[r2SCAN (VASP)] Si (silicon) [Fd-3m], Pd occupying an interstitial site at a (111) extrinsic fault, charge state 0: net Bader charge on Pd at the most stable site in or next to the fault = -0.6 e, minimum Pd–Si separation for the most stable site at or adjacent to the fault = 2.369 angstrom, palladium Bader net charge away from the fault (bulk-like site) = -0.4 e, minimum Pd–Si distance far from the fault plane = 2.455 angstrom, relaxation volume far from the fault = 7.8 Å³
[r2SCAN+rVV10] one Pd atom on free-standing monolayer 1H-WSe2 with two Se vacancies, one in each face and as close as they can be, where it lands: Pd Bader charge = -0.21 e, Hirshfeld spin moment of Pd = 0.00 μ_B, N↑ − N↓ = 0 μ_B, nearest-neighbor Pd–W distance = 2.66 angstrom
[r2SCAN+rVV10] one Pd atom on free-standing single-layer 1H-MoS2 with 3 vacant S columns around one ring, at the relaxed adatom position: Pd Bader charge = -0.31 e, Hirshfeld spin moment of Pd = 0.01 μ_B, N↑ − N↓ = 0 μ_B, nearest-neighbor Pd–Mo distance = 2.58 angstrom
[r2SCAN] Ru (ruthenium metal) [P6_3/mmc], Pd substituting for Ru at the (10-12) coherent twin boundary: q_Bader(Pd), tighter site in the fault plane = -0.31 e, Pd nearest-neighbor distance, tighter site in the fault plane = 2.564 angstrom, palladium Bader net charge away from the fault (bulk-like site) = -0.28 e, shortest interatomic distance to Pd at a site far from the fault = 2.671 angstrom, relaxation volume far from the fault = 1.1 Å³